Simulation summary

When a neutral oxygen monovacancy in 2H-barium nickel trioxide in P6₃/mmc is calculated with r²SCAN, the change of the net moment by a vacancy is 0.00 μB. We ran r²SCAN on the (011̄8) surface plane of Y₃MgZn₄ in R3̄m (remark: on (01−18), O next to Y, H to Y and Zn) and found that its barrier to splitting adsorbed H2O in r2SCAN is 0.19 eV, its energy of H2O's fragments side by side in r2SCAN is -3.26 eV and its transition-state energy for splitting H2O in r2SCAN is -0.787 eV. When Ca₂SnN₂ in P4₂/mbc is calculated with r²SCAN, the volume is 17.1 Å³/atom. We ran HSE on GdV₂O₄ in Imma and found that its largest atomic moment is 6.84 μB, its magnetisation is 1.02 T and its lead of parallel spins over the best other order is -63 meV per magnetic atom. When LiZrGe in P4/nmm is calculated with r²SCAN, the magnetic moment is 0.00 μB/atom. When TiNi₃Si₂ in C2/m is calculated with r²SCAN, the magnetic moment is 0.00 μB/atom. We ran r2SCAN+rVV10 on Sr₂Hf₇O₁₆ in R3̄ and found that its bulk modulus is 202 GPa. When Pb₇CuSn₂₄Te₃₂ in Cm is calculated with HSEsol, the calculated band gap is 0.00 eV. We ran r²SCAN on the (110) surface plane of ZrAuGa₂ in P4/mmm and found that its surface energy is 1.46 J/m2. We ran r²SCAN on Ba2SrUO6 in R-3 and found that its volume is 17.4 Å³/atom. We ran G0W0 with spin-orbit coupling on GaGeO₃ in P3̄1m and found that its calculated band gap is 4.68 eV. When silicon in an interstitial position in La₂NiGa in P2₁/m is calculated with r²SCAN, the change of the cell's net moment with one Si atom added is 0.00 μB.